Simulation summary

Compound & Space group & Functional & Result \\
\hline
VNiZn$_2$ & P4/mmm, no. 123 & DFT-r2SCAN & magnetic moment 0.00 μ_B/atom \\
TiCuGa & P-6m2, no. 187 & DFT-r2SCAN & CIELAB lightness L* 75; a* (CIELAB colour) 1; b* 3; C* 3 \\
MgNiIrSn & F-43m & DFT-r2SCAN & average volume per atom 15.2 Å³ per atom \\
In$_{12}$GaSn$_3$ & P4/mmm, no. 123 & DFT-r2SCAN & formation enthalpy 0.06 eV per atom \\
C$_{15}$H$_8$ClN$_2$O$_3$Re & C2/m, no. 12 & r2SCAN+rVV10 & closest H–C contact distance 1.08 Å; closest C–O contact distance 1.16 Å; closest N–C contact distance 1.33 Å; shortest C–C distance 1.36 Å; closest Re–C contact distance 1.89 Å; closest Re–Cl contact distance 2.49 Å \\
CaAcMo$_2$O$_8$ & I-4, no. 82 & r2SCAN+U & DOS effective mass m$_d$* of the conduction band 1.5 m₀; effective density of states in the conduction band at 300 K 4.7e+19 cm⁻³; energy offset of the next same-spin conduction band 0.09 eV; absolute energy difference between the majority- and minority-spin conduction band edges 0.09 eV; m$_h$ 5.7 m₀; hole DOS effective mass 7.5 m₀ \\
Sr$_6$La$_2$Al$_5$Ta$_3$O$_{24}$ & R-3m, no. 166 & r2SCAN shifted to the HSE06 gap & ordinary index n$_o$ at 589 nm (E ⊥ c) 2.02; refractive index at 589 nm for light polarized along c 2.03 \\
Y2MnNpO8 & C2/m & DFT-r2SCAN & magnetic moment 0.00 μ_B/atom \\